First-principles data

formula, symmetry, case, method, DOS within ~0.2 eV of EF [states/eV per atom], spin polarization P close to the Fermi level [%], maximum site-projected spin moment [Bohr magnetons]
trigonal Co1 Ni1 Pd1(11-20) surface, No. 156, 6.5 Å slab, DFT-PBEsol, 1.182, -66.73, 1.991